Simulation summary

GGA-PBE predicts that trigonal ordered WS0.5Se1.5 (P-3m1, trigonal) (remark: doubtful: it includes the strain energy of another functional's geometry) has a ΔHf of -0.6 eV per atom.
r2SCAN meta-GGA predicts that ZrTiTe4 (P-3m1) (remark: doubtful: it includes the strain energy of another functional's geometry) has a ΔHf of -0.9 eV per atom.